Calculated properties

crystal	symmetry	system	theory	volume [Å³ per atom]
Ru3Ir2Ni2	R-3m	+1% biaxial strain in the (10-10) plane	MACE-MPA-0 (machine-learned potential)	13.6
Cd3ZnS2Te2	R3m	+0.5% biaxial strain in the (0001) plane	optB88-vdW	29.7